CsGaTeS [Cc] by revPBE (remark: doubtful: it includes the strain energy of another functional's geometry) -> energy relative to the composition-weighted average of CsGaS₂ and CsGaTe₂ in their C2/c forms 8.197 meV per atom
Cs₂Ga₂TeS₃ [P1] by MS2 (remark: doubtful: it includes the strain energy of another functional's geometry) -> energy relative to the composition-weighted average of CsGaS₂ and CsGaTe₂ in their C2/c forms 9.251 meV per atom